Calculations on Pb substituting for Ga (5-fold site) in Ca2Zn4Ga3Al [C222] (1 in 9) with AM05 (remark: doubtful: it includes the strain energy of another functional's geometry) yield a substitutional energy of 0.81 eV.
With MACE-MPA-0 (machine-learned potential), we obtain for the (11-20) surface of In2Al3P5 [R3m] (4.0 Å film) an E_surf of 0.58 J/m2.
Calculations on an In(P)^× center (next to 1 Ga and 3 In) in ordered In0.875Ga0.125P0.5As0.5 [Pmm2] (relative to the pure elements, supercell of 32 atoms) with r²SCAN+D3(BJ)-ATM (remark: doubtful) yield a defect formation energy of 2.38 eV.
With MS1, we obtain for an Ag(Mg) center (site 3 of 3) in Mg5ZnO6 [R3] (1 of 20 replaced) a net spin magnetic moment per cell of 0.998 μB and a largest atomic spin magnetic moment of 0.390 μB.
Experiment gives Sb2Se3 (Pnma) an electron affinity of 4.15 eV. With HSE06@PBE, we obtain for a sheet of orthorhombic Sb2Se3 [Pnma] (2 layers) a CBM depth below vacuum of 4.10 eV.
Calculations on ordered Sn0.5Ge0.5 [Cm] with HSEsol yield a theoretical band-gap energy of 0.00 eV.
Calculations on the (110) surface of YPtPdIn [F-43m] (7.1 Å film) with r2SCAN yield an E_surf of 1.10 J/m2.
With r2SCAN, we obtain for a Li(Ga) center in FeCo5Ga2 [I4/mmm] (1 of 8 replaced) a substitutional energy of 0.45 eV.
With HSE06, we obtain for LaZnAsN [P63mc] a density of states N(E) averaged over approximately E_F ± 0.2 eV of 0.700 states/eV per atom.
With HSE06, we obtain for Ti3Au4 [I4/mmm] a density of states N(E) averaged over approximately E_F ± 0.4 eV of 0.344 states/eV per atom, a spin polarization near the Fermi level of 3.02 % and a largest atomic spin magnetic moment of 0.602 μB.
Calculations on a (0 0 1)-oriented Pd4Au3In2 surface [C2/m] (8.3 Å slab) with SevenNet-l3i5 (machine-learned potential) yield an E_surf of 1.05 J/m2.
With r2SCAN, we obtain for Ag2HgSiOSe3 [Cm] an average volume per atom of 23.5 Å3/atom.
Calculations on VFe2S4 [Pm] with r2SCAN (remark: doubtful: the cell and its end members may not have kept one structure) yield an excess enthalpy over a mechanical mixture of P63/m V3S4 and P63/m Fe3S4 of 68.33 meV atom⁻¹.
With r2SCAN, we obtain for a neutral Ru vacancy (site 1 of 3) in Sc4VRu5 [P4/mmm] (40-atom cell) an average outward displacement of the defect's nearest neighbors of 0.007 Å and a largest displacement magnitude among host-lattice atoms of 0.029 Å.
With SCAN+rVV10, we obtain for a N(O) center (site 1 of 3) in K2S2O5 [P2_1/m] (1 of 20 replaced) a net spin magnetic moment per cell of 1 μB and a largest atomic spin magnetic moment of 0.188 μB.
Calculations on the (010) surface of ZrPd2Si2 [Cmc21] (5.6 Å film) with rev-vdW-DF2 yield a work function of 4.39 eV.
With RS-DDH, we obtain for a V(O)^× center in RbTlO [C2/m] (36-atom supercell) a theoretical E_gap (HOMO-LUMO) of 1.546 eV.
Calculations on a (0 1 0)-oriented RbK2SnSb3 surface [Cm] (8.6 Å slab) with PBEsol yield a nearest-neighbor distance averaged over all atoms of 3.103 Å, a film thickness t from the outermost nuclear positions of 8.007 Å and a shortest interatomic distance d_min of 2.704 Å.
With HISS, we obtain for SrPdP [Amm2] a theoretical band-gap energy of 0.00 eV.
With SCAN+rVV10, we obtain for a V(Zr)^× center (next to 12 Co and 4 Zr) in Zr3NbCo8 [Cm] (relative to the pure elements, supercell of 36 atoms) (remark: doubtful: it includes the strain energy of another functional's geometry) a defect formation energy of 1.72 eV.
With PBEsol, we obtain for a (10-10)-oriented MgLaIr2Ge2 surface [P-3m1] (15.0 Å slab) a work function of 4.60 eV.
Calculations on a Pb(Bi) center in Bi2Sb2Te3 [R-3m] (1 of 8 replaced) with HSE06 (remark: doubtful: it includes the strain energy of another functional's geometry) yield a substitutional energy of 0.52 eV.
Calculations on ordered Ta0.5Nb0.5P [Pc] with PBEsol yield a frequency of the lowest Γ-point optical mode (negative values denote imaginary frequencies) of 137.2 cm⁻¹.
With r²SCAN+SOC, we obtain for ZrTi2Ni9 [R-3m] an average volume per atom of 11.9 Å3/atom.
Calculations on a V(Al)^× center in AlBN2 [P-4m2] (32-atom supercell) with r²SCAN0 (remark: doubtful: a hybrid seldom loses a moment, so this one has probably kept a false state from its start) yield a theoretical maximum gap around the Fermi energy of 3.088 eV, a theoretical E_gap (HOMO-LUMO) of 0.000 eV, a net spin magnetic moment per cell of 0.000 μB and a largest atomic spin magnetic moment of 0.000 μB.
Calculations on a V(Y)^× center in Y6In2NO [Fm-3m] (relative to the pure elements, supercell of 40 atoms) with HSE06 (remark: doubtful: it includes the strain energy of another functional's geometry) yield a defect formation energy of 1.27 eV.
Calculations on a Pb(Cu) center in copper(I) tetracyanoborate [P-43m] (1 of 4 replaced) with optB88-vdW yield a theoretical maximum gap around the Fermi energy of 1.884 eV and a theoretical E_gap (HOMO-LUMO) of 0.478 eV.
With N12, we obtain for a neutral Ru-on-Al antisite (site 2 of 3) in Ru2CoNi2Al3 [R3m] (32-atom cell) a density of states N(E) averaged over approximately E_F ± 0.4 eV of 0.886 states/eV per atom, a spin polarization near the Fermi level of -28.27 %, a net spin magnetic moment per cell of 10.91 μB and a largest atomic spin magnetic moment of 1.608 μB.
Calculations on Hf4Mn [I4/m] with MS-B86bl yield a density of states N(E) averaged over approximately E_F ± 0.2 eV of 0.909 states/eV per atom.
With HSE06, we obtain for an Y(Ca)^× center in CaYPd5Ge2 [P4/mmm] (36-atom supercell) a density of states N(E) averaged over approximately E_F ± 0.4 eV of 0.366 states/eV per atom.
With r2SCAN, we obtain for a (0 0 1)-oriented Hf2V2C3 surface [C2/m] (14.9 Å slab) a magnetic moment of 0.16 μ_B/atom.
With PBEsol, we obtain for a slab cut parallel to the (101) plane of VPd3Cu2 (~13 Å slab cut parallel to {301} of the tetragonal parent structure, with Ag occupying the outermost Cu sites) a density of states N(E) averaged over approximately E_F ± 0.2 eV of 0.745 states/eV per atom.